First-principles data

GGA-PBEsol gives orthorhombic C3GeSnTa3 [Amm2, #38] a D(E) averaged from about 0.2 eV below to about 0.2 eV above EF of 0.386 states/eV per atom, a GH of 29.07 GPa, an E_VRH of 81.39 GPa, a νH of 0.400, a vL (polycrystal) of 4.251 km s⁻¹ and an aggregate shear-wave velocity VS of 1.736 km s⁻¹.
GGA-PBEsol predicts that tetragonal Au2CuY [I4/mmm, #139] (cell parameters taken from YPtAu2) has a D(E) averaged from about 0.2 eV below to about 0.2 eV above EF of 0.560 states/eV per atom, an average Fermi velocity of 4.374 10⁵ m/s, a direction-averaged Drude plasma frequency of 4.561 eV, a Drude ħω_p (ab-plane component) of 5.050 eV, a c-axis Drude plasma frequency of 3.379 eV and a mean ρ0 × λ over crystal directions of 12.93 10⁻¹⁶ Ω m².
HSE gives tetragonal GaNi2Pd [P4/mmm, #123] ((110) biaxial strain, ε = +1.6%) (remark: doubtful: it relaxed to a cell whose proportions differ from the given one's by over 8%) a D(E) averaged from about 0.2 eV below to about 0.2 eV above EF of 0.256 states/eV per atom, a spin polarization around the Fermi energy of 7.67 %, a max. atomic spin moment ms of 0.813 Bohr magnetons, a strain energy per atom of 6.081 meV atom⁻¹ and an avg. in-plane stress (+ = tension) of 4.607 GPa.
LDA predicts that tetragonal Ni2B (dinickel boride) [I4/mcm, #140] (P = 6 GPa) has a D(E) averaged from about 0.2 eV below to about 0.2 eV above EF of 0.595 states/eV per atom.
GGA-PBEsol predicts that hexagonal InPd2Sr [P63/mmc, #194] has a D(E) averaged from about 0.2 eV below to about 0.2 eV above EF of 0.474 states/eV per atom, a GH of 25.70 GPa, an E_VRH of 65.67 GPa, a C11 of 127.2 GPa, a C12 of 62.63 GPa and a C13 of 18.52 GPa.
HSE predicts that orthorhombic HgLaS2 [Pmma, #51] has a D(E) averaged from about 0.2 eV below to about 0.2 eV above EF of 0.557 states/eV per atom.
rev-vdW-DF2 gives tetragonal AgPt3 [P4/mmm, #123] a D(E) averaged from about 0.2 eV below to about 0.2 eV above EF of 1.463 states/eV per atom and an average Fermi velocity of 2.963 10⁵ m/s.
r²SCAN gives trigonal CGe3Hf3Sn [P3m1, #156] (cell parameters taken from SnPb3CGe3) a D(E) averaged from about 0.2 eV below to about 0.2 eV above EF of 0.228 states/eV per atom.
HSE predicts that rhombohedral Ca2Pt3Sn [R-3m, #166] has a D(E) averaged from about 0.2 eV below to about 0.2 eV above EF of 0.325 states/eV per atom.
LDA gives rhombohedral Au2Mo3V3 [R32, #155] (remark: doubtful) a D(E) averaged from about 0.2 eV below to about 0.2 eV above EF of 1.299 states/eV per atom.
HSE gives trigonal Al2BaSiSn [P3m1, #156] a D(E) averaged from about 0.2 eV below to about 0.2 eV above EF of 0.148 states/eV per atom, a C11 of 92.69 GPa, a C12 of 33.87 GPa, a C13 of 27.02 GPa, a C33 of 94.00 GPa and a C44 of -22.00 GPa.
r²SCAN gives tetragonal HfPd6Zn [P4/mmm, #123] (+1.5% biaxial strain in (001), no Poisson relaxation) a D(E) averaged from about 0.2 eV below to about 0.2 eV above EF of 0.743 states/eV per atom, a strain energy per atom of 7.619 meV atom⁻¹ and an avg. in-plane stress (+ = tension) of 5.144 GPa.